{"formula": "IrSi₃P₃", "sg": "No. 1", "xc": "r2SCAN meta-GGA", "shear modulus [GPa]": 103, "modulus of elasticity [GPa]": 251, "Poisson coefficient": 0.21, "density ρ [g/cm^3]": 5.25, "bulk modulus (K) [GPa]": 145, "universal anisotropy": 0.64}